Simulation summary

DFT-r2SCAN predicts that the (100) surface of Zr4CoNi (I422) (12.7 Å film) has a density of states N(E) averaged over approximately E$_{F}$ ± 0.2 eV of 1.176 states/eV per atom. DFT-PBEsol predicts that a (001)-oriented surface of SnZr$_{2}$ (Pnma, no. 62) (slab thickness = 4.6 Å) has a density of states N(E) averaged over approximately E$_{F}$ ± 0.2 eV of 1.188 states/eV per atom. DFT-HSE06 predicts that the (110) surface of Y8Zn2In (C2/m) (14.4 Å film) has a density of states N(E) averaged over approximately E$_{F}$ ± 0.2 eV of 0.784 states/eV per atom. BEEF-vdW gives a (110)-oriented surface of Ca$_{5}$SrZn$_{4}$ (P4/mmm, no. 123) (slab thickness = 10.4 Å) (remark: doubtful) a density of states N(E) averaged over approximately E$_{F}$ ± 0.2 eV of 1.018 states/eV per atom. DFT-PBEsol predicts that a (010)-oriented surface of Hf$_{2}$In$_{3}$Zr (Cmmm, no. 65) (slab thickness = 13.1 Å) has a density of states N(E) averaged over approximately E$_{F}$ ± 0.2 eV of 0.686 states/eV per atom. DFT-HSE06 predicts that Sn3Te (P4/mmm) has a density of states N(E) averaged over approximately E$_{F}$ ± 0.2 eV of 0.361 states/eV per atom. DFT-HSE06 gives a (010)-oriented surface of Ge$_{3}$MoSiW (Cm, no. 8) (slab thickness = 6.5 Å) a density of states N(E) averaged over approximately E$_{F}$ ± 0.2 eV of 0.598 states/eV per atom. DFT-PBEsol predicts that a (11$\bar{2}$0)-oriented surface of S$_{2}$SeY$_{4}$ (R$\bar{3}$m, no. 166) (slab thickness = 5.8 Å) has a density of states N(E) averaged over approximately E$_{F}$ ± 0.2 eV of 0.779 states/eV per atom. DFT (LDA) predicts that a (101)-oriented surface of Al$_{4}$Mg$_{5}$Zn$_{4}$ (I4/m, no. 87) (slab thickness = 11.3 Å) has a density of states N(E) averaged over approximately E$_{F}$ ± 0.2 eV of 0.346 states/eV per atom. DFT-HSE06 predicts that a (001)-oriented slab of Ag$_{8}$Au$_{2}$Zn (about 12 Å thick, orientation given in the ordered crystal's axes, with cadmium in place of the outermost silver) has a density of states N(E) averaged over approximately E$_{F}$ ± 0.2 eV of 0.249 states/eV per atom. DFT-PBEsol gives Sr2PdIn2 (C2/m) a density of states N(E) averaged over approximately E$_{F}$ ± 0.2 eV of 0.623 states/eV per atom. DFT-r2SCAN predicts that a (010)-oriented surface of In$_{4}$LaPd$_{2}$Y (Amm2, no. 38) (slab thickness = 11.4 Å) (remark: doubtful) has a density of states N(E) averaged over approximately E$_{F}$ ± 0.2 eV of 0.504 states/eV per atom. DFT-r2SCAN gives a (10$\bar{1}$0)-oriented surface of HfMn$_{2}$ (P6$_{3}$/mmc, no. 194) (slab thickness = 12.6 Å) (remark: doubtful: the cell isn't fully relaxed) a density of states N(E) averaged over approximately E$_{F}$ ± 0.2 eV of 0.900 states/eV per atom, a spin polarization near E$_{F}$ of 0.30 % and a maximum local spin moment of 3.863 Bohr magnetons. DFT-r2SCAN gives a (110)-oriented surface of AsMoP (C2/m, no. 12) (slab thickness = 5.9 Å) a density of states N(E) averaged over approximately E$_{F}$ ± 0.2 eV of 0.532 states/eV per atom. DFT-PBEsol predicts that the (001) surface of In8Sn (I4/mmm) (7.5 Å film) (remark: doubtful) has a density of states N(E) averaged over approximately E$_{F}$ ± 0.2 eV of 0.423 states/eV per atom. DFT-HSE06 predicts that the (110) surface of Sc5RuPd4 (P4/mmm) (9.1 Å film) (remark: doubtful) has a density of states N(E) averaged over approximately E$_{F}$ ± 0.2 eV of 0.461 states/eV per atom. DFT-r2SCAN predicts that C$_{2}$HfTaV (R3m, no. 160) has a density of states N(E) averaged over approximately E$_{F}$ ± 0.2 eV of 0.457 states/eV per atom. DFT-PBEsol gives AlAu$_{8}$ (C2/m, no. 12) a density of states N(E) averaged over approximately E$_{F}$ ± 0.2 eV of 0.299 states/eV per atom. DFT-PBEsol gives a (100)-oriented surface of Mo$_{4}$NbTa$_{2}$W$_{2}$ (C2/m, no. 12) (slab thickness = 19.3 Å) a density of states N(E) averaged over approximately E$_{F}$ ± 0.2 eV of 0.624 states/eV per atom. DFT-PBEsol gives a (110)-oriented surface of Al$_{3}$CuFe$_{2}$ (P4/mmm, no. 123) (slab thickness = 6.1 Å) a density of states N(E) averaged over approximately E$_{F}$ ± 0.2 eV of 0.883 states/eV per atom, a spin polarization near E$_{F}$ of -48.59 % and a maximum local spin moment of 1.663 Bohr magnetons. DFT-PBEsol predicts that a (110)-oriented surface of BRu$_{3}$ (Cmcm, no. 63) (slab thickness = 13.3 Å) has a density of states N(E) averaged over approximately E$_{F}$ ± 0.2 eV of 0.934 states/eV per atom. DFT-PBEsol predicts that the (010) surface of MoCS (Cmc21) (20.2 Å film) has a density of states N(E) averaged over approximately E$_{F}$ ± 0.2 eV of 0.414 states/eV per atom. DFT-PBEsol predicts that a (110)-oriented surface of Nb$_{2}$RuTe$_{4}$ (C2/m, no. 12) (slab thickness = 7.1 Å) has a density of states N(E) averaged over approximately E$_{F}$ ± 0.2 eV of 0.635 states/eV per atom. DFT-r2SCAN gives the (100) surface of V5Ge (Cmmm) (8.2 Å film) a density of states N(E) averaged over approximately E$_{F}$ ± 0.2 eV of 0.933 states/eV per atom.